r2SCAN+rVV10 predicts that the reaction NH2* + H2S → SH* + NH3 (surface group's replacement) on amorphous Si3N4 with 4.3 NH2 and 4.3 NH per nm² (periodic cell with a 1.16 nm² cross section) (remark: one patch of a glass that a learned potential made) has a zero-point correction to the activation barrier (from the adsorbed state) of 0.12 eV, a zero-point correction to the transition-state energy (relative to the separated reactants) of 0.17 eV and a zero-point correction to the adsorption energy before reaction of 0.05 eV.
r2SCAN+rVV10 predicts that the etch step (*Si)2(*SiH)SiI + HI(g) → (*Si)(*SiH)SiI2 + *SiH (HI breaking the Si-Si back bond) on Si(100)-(2×1), with one H on each dimer atom (1.18 nm² cell) has a zero-point correction to the activation barrier (from the adsorbed state) of -0.03 eV, a zero-point correction to the transition-state energy (relative to the separated reactants) of -0.02 eV, a zero-point correction to the adsorption energy before reaction of 0.02 eV and a zero-point correction to the reaction energy (from the separated reactants to the product) of 0.04 eV.
r2SCAN+rVV10 gives the etch step (*Ge)GeH2Cl → *GeH + GeHCl(g) (GeHCl leaving) on H-terminated Ge(111) (one H per surface Ge atom) (periodic slab with a lateral area of 1.25 nm²) (remark: the saddle covers only part of the step) a zero-point correction to the activation barrier of -0.08 eV.
r2SCAN+rVV10 predicts that the etch step (*Si)Ge(OH)3 + H2O(g) → *SiH + Ge(OH)4(g) (H2O breaking the last Ge-Si back bond; once the site has reacted with 2 H2O) on H-covered Si0.5Ge0.5(100) surface (2×1, 1 H on each dimer atom) (scission of the 2.39 Å bond at the Ge with starting bonds Ge-O 1.78, 1.79, 1.80 Å and Ge-Si 2.39 Å, in-plane cell area 1.22 nm²) (remark: one random arrangement of the alloy) has a zero-point correction to the activation barrier (from the adsorbed state) of -0.07 eV, a zero-point correction to the transition-state energy (relative to the separated reactants) of 0.03 eV and a zero-point correction to the adsorption energy before reaction of 0.1 eV.
r2SCAN+rVV10 gives the reaction O-H* + Al(OMe)3 → O-Al(OMe)2* + MeOH (first ligand exchange) on hydroxylated α-cristobalite SiO2(101) (single silanols, 4.9 OH/nm²) (periodic cell with a 1.63 nm² cross section) a zero-point correction to the activation barrier (from the adsorbed state) of -0.12 eV, a zero-point correction to the transition-state energy (relative to the separated reactants) of -0.09 eV, a zero-point correction to the adsorption energy before reaction of 0.03 eV and a zero-point correction to the reaction energy (from the separated reactants to the separated products) of 0.00 eV.
r2SCAN+rVV10 gives the reaction B(C2H5)3(g) + H* → B(C2H5)2* + C2H6(g) (exchange with a surface group; the molecule's C atom bonds to the surface group's H atom, and the rest of the molecule stays on the surface) at a surface N adatom on 2×2-reconstructed InN(0001) surface with N adatoms and H coverage (1.30 nm² slab cell) a zero-point correction to the activation barrier (from the adsorbed state) of -0.12 eV, a zero-point correction to the transition-state energy (relative to the separated reactants) of -0.10 eV, a zero-point correction to the adsorption energy before reaction of 0.02 eV and a zero-point correction to the reaction energy (from the separated reactants to the separated products) of -0.03 eV.